DFT results

compound; method; remark; segregation energy referenced to the identical defect in bulk NiSi (negative values favor segregation) [eV]
diffusion of the pair of substitutional Cu and a vacancy on Si sites along the (011) twin boundary in MnP-type NiSi; RPBE; not checked against measurements; -0.29